{"formula": "bare Ge(100), with buckled dimers (p(2×2))", "case": "reaction PH2(tBu) → PH(tBu)* + H* (PH2(tBu) = (tert-butyl)phosphine), 1.28 nm² cell", "xc": "optB88-vdW//r2SCAN+rVV10", "remark": "not checked against measurements", "reaction energy before product desorption, relative to the separated reactants [eV]": -1.45}